## bare m-HfO2(-111) surface, C atom (in C3H7O; bonded to 3 H and C; one of 2 alike) of the adsorbed product of the step Ti(OiPr)4 → Ti(OiPr)3* + OiPr*, surface concentration Γ = 0.76 nm⁻²
r2SCAN ΔSCF on r2SCAN+rVV10 geometries results
remark: not checked against measurements; the product may have lower forms
core-level C 1s binding-energy shift (relative to C bonded to 3 H and C in gaseous Ti(OiPr)4): -0.59 eV
initial-state part of the C 1s shift (relative to C bonded to 3 H and C in gaseous Ti(OiPr)4): 0.37 eV
final-state (screening) part of the C 1s shift (relative to C bonded to 3 H and C in gaseous Ti(OiPr)4): -0.96 eV

## α-cristobalite SiO2(101) surface with 4.9 single silanol groups per nm², C atom (in C6H21HfN3O4Ta; bonded to 3 H and N; one of 6 alike) of the adsorbed product of the step Ta-O-H* + Hf(NMe2)4 → Ta-O-Hf(NMe2)3* + HNMe2 (earlier: TaCl5 binds at O-H and loses Cl as HCl, then H2O replaces the grafted group's Cl with OH, releasing HCl (four times)), surface concentration Γ = 0.61 nm⁻²
PBEsol ΔSCF on r2SCAN+rVV10 geometries results
remark: not checked against measurements; the product may have lower forms
carbon 1s core-electron binding-energy shift relative to C bonded to 3 H and N in gaseous Hf(NMe2)4, averaged over 8 such atoms: -0.37 eV

## bare β-Si3N4(0001), C atom (in C2H5; bonded to 3 H and C; one of 3 alike) of reacted AlEt3 (split into Al (on N) and 3 × C2H5 (on Si)), coverage 0.67 per nm²
HSE06 ΔSCF on r2SCAN+rVV10 geometries results
remark: not checked against measurements; the surface is metastable, as it has a lower form; other products may be lower
C 1s binding energy shift relative to C bonded to 3 H and C in gas-phase AlEt3: -0.59 eV